Crystal; Space group; Method; Result
Nb5W; Cmmm; LAK; calculated band gap 0.00 eV
Sn2TiO4; P42/mbc; B3LYP; volume 16.1 Å³ per atom
Ti4CuAl; P4/mmm; PBEsol; volume 15.6 Å³ per atom
Cs6OSe2; No. 164; mBEEF; mean electron effective mass 0.44 electron masses